When rhombohedral GeSi8C (R3m) is calculated with GGA-PBEsol, the density of states within about 0.2 eV of the Fermi level is 0.093 states/eV per atom.

When tetragonal TaRu4Al3 (P4/mmm) is calculated with GGA-PBEsol, the density of states within about 0.2 eV of the Fermi level is 0.553 states/eV per atom, the shear modulus (Hill average) is 120.4 GPa, the Young's modulus (Hill average) is 309.1 GPa, the elastic constant C11 is 407.9 GPa, the elastic constant C12 is 143.8 GPa and the elastic constant C13 is 160.1 GPa.